DFT results

With DFT (PBEsol), we obtain for Sc2MnAuC (P4/mmm) (remark: not the ground state; doubtful) a magnetic moment of 0.23 Bohr magnetons per atom. Calculations on RuCo₂NiIrAl₅ (Amm2, #38) with DFT (PBEsol) yield a magnetic moment of 0.01 Bohr magnetons per atom. With AK13, we obtain for SrFeSb₂O₆ (R3, #146) a magnetic moment of 0.40 Bohr magnetons per atom. With HSE06 hybrid DFT, we obtain for FeS₂I (C2/m, #12) ((001) in-plane biaxial strain of +4.5%) a magnetic moment of 0.00 Bohr magnetons per atom.